Within SG4, Lu2Sn [P63/mmc] is found to have a theoretical band gap Eg of 0.00 eV.
Mg2ZnC3N6 [C2/m] (external pressure of 8 GPa) was studied in r2SCAN meta-GGA (remark: without LO-TO splitting), where its ω_max(Γ) equals 2172 1/cm.